DFT results

DFT-PBEsol gives a nanosheet of GeSb2STe3 a lattice parameter along the a axis of 4.101 Å, an avg. NN distance rNN of 2.874 Å, a z_max − z_min of the atomic positions of 10.44 Å and an average distance d_avg from S to the 6 nearest atoms of 2.888 Å.
DFT-PBEsol gives B2 FeCo (Pm-3m) a lattice parameter along the a axis of 2.802 Å, a density of 8.668 g cm⁻³, an avg. NN distance rNN of 2.426 Å and an average distance d_avg from Fe to the 8 nearest atoms of 2.426 Å. As measured, FeCo (Pm-3m) has a = 2.86 Å (wairauite) and a density of 8.2 g/cm³ (wairauite).
DFT-PBE predicts that Al-site Pb in PtCuAl4 (No. 97) (1 out of 16) has a lattice parameter along the a axis of 6.193 Å, a unit cell dimension c of 5.063 Å, an average nearest-neighbor distance at the 15-coordinate dopant site of 3.134 Å and a relative change in mean atomic volume of 3.284 %.
DFT-PBE predicts that Zr3CN2 (P-1) has a lattice parameter along the a axis of 3.276 Å, a lattice parameter b of 5.683 Å and a unit cell dimension c of 8.664 Å.
DFT-PBEsol gives Cd-site Mn in wurtzite CdTe (No. 186) (doped with 25% manganese and biaxially strained by +1.6% in the (0001) plane) a lattice parameter along the a axis of 4.642 Å, a unit cell dimension c of 7.293 Å, an average nearest-neighbor distance at the 4-coordinate dopant site of 2.747 Å and a relative change in mean atomic volume of -2.201 %.
DFT-r2SCAN gives B-site C in hexagonal VB2 (1 out of 16) a lattice parameter along the a axis of 2.969 Å, a unit cell dimension c of 3.039 Å, an average nearest-neighbor distance at the 3-coordinate dopant site of 1.671 Å and a relative change in mean atomic volume of -0.448 %.
DFT-PBE gives N-site O (next to 3 Mo and 3 W) in W2MoN3 (No. 31) (dopant: O, 16.7%) a lattice parameter along the a axis of 2.858 Å, a lattice parameter b of 8.747 Å, a unit cell dimension c of 5.201 Å, an average nearest-neighbor distance at the 6-coordinate dopant site of 2.203 Å and a relative change in mean atomic volume of 4.904 %.
PBE+D3(BJ) gives Ga-site Si (next to 1 Ga and 3 S) in InGa3Se2S2 (No. 156) (1 out of 12) a lattice parameter along the a axis of 3.763 Å, a unit cell dimension c of 15.79 Å, an average nearest-neighbor distance at the 4-coordinate dopant site of 2.274 Å and a relative change in mean atomic volume of -0.277 %.
DFT-PBE gives ordered In0.625Ga0.375N (No. 81) a lattice parameter along the a axis of 4.872 Å and a unit cell dimension c of 9.659 Å.
DFT-PBE predicts that CSi7 (Pm) has a lattice parameter along the a axis of 7.392 Å, a lattice parameter b of 3.668 Å, a unit cell dimension c of 10.96 Å, a density of 2.473 g cm⁻³, an avg. NN distance rNN of 2.168 Å and a β (conventional cell) of 109.5 degrees.
DFT-PBE predicts that S-site I in Ag2S (No. 63) (1 out of 8) has a lattice parameter along the a axis of 4.489 Å, a lattice parameter b of 7.922 Å, a unit cell dimension c of 8.017 Å, an average nearest-neighbor distance at the 5-coordinate dopant site of 2.999 Å and a relative change in mean atomic volume of 4.952 %.
DFT (LDA) gives Ga substituting for Zn (site 5 of 6) in MgZn3SSe3 (Pm) (1 in 12) a lattice parameter along the a axis of 7.953 Å, a lattice parameter b of 3.966 Å, a unit cell dimension c of 11.19 Å, an average nearest-neighbor distance at the 4-coordinate dopant site of 2.524 Å and a relative change in mean atomic volume of 1.394 %.